Calculations on Ru6NbHf5 (Immm) with r²SCAN yield an unscreened free-carrier plasma energy ħω_p of 4.10 eV, a lowest bare plasma energy over all polarisations of 3.94 eV, a lowest plasmon frequency of 12.81 eV, an αs (opaque sample) of 46 %, a daylight transmittance of a 10 nm film of 19 % and a spectral width of the indefinite-permittivity range of 0.00 eV.
Calculations on Ga2Pt3NiY2 (P3m1) with r²SCAN yield an unscreened free-carrier plasma energy ħω_p of 4.71 eV, a lowest bare plasma energy over all polarisations of 3.59 eV, a lowest plasmon frequency of 13.67 eV, a plasmonic quality factor −ε1/ε2 at 633 nm of 0.37, an αs (opaque sample) of 38 % and a daylight transmittance of a 10 nm film of 33 %.
With r²SCAN, we obtain for Pd6Ba2SbAs (R-3m) an unscreened free-carrier plasma energy ħω_p of 2.75 eV, a lowest bare plasma energy over all polarisations of 2.13 eV, a lowest plasmon frequency of 10.12 eV, an αs (opaque sample) of 52 %, a daylight transmittance of a 10 nm film of 30 % and a spectral width of the indefinite-permittivity range of 0.00 eV.
Calculations on PtPd3Mg4 (R-3m) with r²SCAN yield an unscreened free-carrier plasma energy ħω_p of 6.50 eV, a lowest bare plasma energy over all polarisations of 6.43 eV, a lowest plasmon frequency of 15.07 eV, a plasmonic quality factor −ε1/ε2 at 633 nm of 1.1, an αs (opaque sample) of 25 % and a daylight transmittance of a 10 nm film of 38 %.
With r²SCAN, we obtain for Rh3Hf2Sc (P4/mmm) an unscreened free-carrier plasma energy ħω_p of 5.87 eV, a lowest bare plasma energy over all polarisations of 5.61 eV, a lowest plasmon frequency of 11.94 eV, a plasmonic quality factor −ε1/ε2 at 633 nm of 0.34, an αs (opaque sample) of 42 % and a daylight transmittance of a 10 nm film of 47 %.
Calculations on AgCu3 (C2/m) with r²SCAN yield an unscreened free-carrier plasma energy ħω_p of 8.91 eV, a lowest bare plasma energy over all polarisations of 8.81 eV, a plasmonic quality factor −ε1/ε2 at 633 nm of 1.7, an αs (opaque sample) of 18 %, a daylight transmittance of a 10 nm film of 44 % and a spectral width of the indefinite-permittivity range of 0.00 eV.
With r²SCAN, we obtain for Ca5B3N6 (Im-3m) an unscreened free-carrier plasma energy ħω_p of 1.94 eV, a lowest plasmon frequency of 1.28 eV, a width of the transparent window on the high-energy side of the plasmon of 0.00 eV, an αs (opaque sample) of 78 %, a daylight transmittance of a 10 nm film of 90 % and an average interband ε₂ between 800 and 2500 nm of 4.1.
With r²SCAN, we obtain for Sn3GaPt2Sr2 (Cm) an unscreened free-carrier plasma energy ħω_p of 4.17 eV, a lowest bare plasma energy over all polarisations of 3.75 eV, a lowest plasmon frequency of 12.63 eV, an αs (opaque sample) of 45 %, a daylight transmittance of a 10 nm film of 32 % and a spectral width of the indefinite-permittivity range of 0.00 eV.
With r²SCAN, we obtain for Ga2Zn2Sr (I4/mmm) an unscreened free-carrier plasma energy ħω_p of 6.06 eV, a lowest bare plasma energy over all polarisations of 5.72 eV, a lowest plasmon frequency of 12.31 eV, an αs (opaque sample) of 39 %, a daylight transmittance of a 10 nm film of 24 % and a spectral width of the indefinite-permittivity range of 0.00 eV.
Calculations on GaIn2Ir2 (Immm) with r²SCAN yield an unscreened free-carrier plasma energy ħω_p of 4.87 eV, a lowest bare plasma energy over all polarisations of 4.11 eV, a lowest plasmon frequency of 14.67 eV, a plasmonic quality factor −ε1/ε2 at 633 nm of 0.42, an αs (opaque sample) of 42 % and a daylight transmittance of a 10 nm film of 47 %.
Calculations on Rh4BaGe6 (I-42m) with r²SCAN yield an unscreened free-carrier plasma energy ħω_p of 2.65 eV, a lowest bare plasma energy over all polarisations of 1.13 eV, a lowest plasmon frequency of 16.64 eV, an αs (opaque sample) of 50 %, a daylight transmittance of a 10 nm film of 18 % and a spectral width of the indefinite-permittivity range of 0.00 eV.
Calculations on Pd5Ba2Si4 (Fmmm) with r²SCAN yield an unscreened free-carrier plasma energy ħω_p of 4.05 eV, a lowest bare plasma energy over all polarisations of 3.67 eV, a lowest plasmon frequency of 11.94 eV, a plasmonic quality factor −ε1/ε2 at 633 nm of 0.30, an αs (opaque sample) of 43 % and a daylight transmittance of a 10 nm film of 46 %.
With r²SCAN, we obtain for Sc4Ir3Pd (P4/mmm) an unscreened free-carrier plasma energy ħω_p of 4.45 eV, a lowest bare plasma energy over all polarisations of 3.11 eV, a lowest plasmon frequency of 11.57 eV, a plasmonic quality factor −ε1/ε2 at 633 nm of 0.62, an αs (opaque sample) of 39 % and a daylight transmittance of a 10 nm film of 40 %.
Calculations on Y2MgAg4Al3 (P-4m2) with r²SCAN yield an unscreened free-carrier plasma energy ħω_p of 5.33 eV, a lowest bare plasma energy over all polarisations of 4.73 eV, a lowest plasmon frequency of 11.42 eV, a plasmonic quality factor −ε1/ε2 at 633 nm of 1.2, an αs (opaque sample) of 32 % and a daylight transmittance of a 10 nm film of 49 %.
With r²SCAN, we obtain for Mo6ScS8 (R-3) an unscreened free-carrier plasma energy ħω_p of 1.59 eV, a lowest bare plasma energy over all polarisations of 1.03 eV, a lowest plasmon frequency of 21.57 eV, an αs (opaque sample) of 58 %, a daylight transmittance of a 10 nm film of 29 % and a spectral width of the indefinite-permittivity range of 0.00 eV.
With r²SCAN, we obtain for Sn4Au2Ir (C2/m) an unscreened free-carrier plasma energy ħω_p of 5.07 eV, a lowest bare plasma energy over all polarisations of 3.93 eV, a lowest plasmon frequency of 14.03 eV, a plasmonic quality factor −ε1/ε2 at 633 nm of 0.16, an αs (opaque sample) of 36 % and a daylight transmittance of a 10 nm film of 20 %.